compound	case	functional	remark	result
monoclinic HfO<sub>2</sub>	vacant O site adjacent to O-site F, on the O site with 4 Hf neighbours at a mean 2.20 Å and the O site with 3 Hf neighbours at a mean 2.08 Å, net spin 0 μB at charge +1 and 1 μB at charge 0	DD-r2SCAN	such values missed their lab check	photon energy of vertical emission on electron capture at charge +1, if radiative 0.28 eV; vertical defect-to-conduction-band transition energy, initial charge 0 2.01 eV
β-Si<sub>3</sub>N<sub>4</sub>	interstitial H adjacent to Si-site C, net spin 1 μB at charge 0 and 0 μB at charge -1, in a metastable form at charge -1	r2SCAN	one charge is never the lowest (negative U); it has rearranged away from the named sites; such energies were too low in their lab check	photon energy of vertical emission on electron capture at charge 0, if radiative 0.49 eV; vertical defect-to-conduction-band transition energy, initial charge -1 3.79 eV; vertical emission energy for radiative capture of a hole by the defect in charge state -1 1.19 eV; vertical optical transition energy for hole ionization at q = 0 4.50 eV